Computed values

With DFT-LDA, we obtain for a two-dimensional structure of 2H-tungsten ditelluride (4 monolayers) an ionization potential of 4.71 eV.
Calculations on N6Nb4TaTi [#156] with PET-MAD-S 1.6 (machine-learned potential) yield an E_form of -1.45 eV/atom.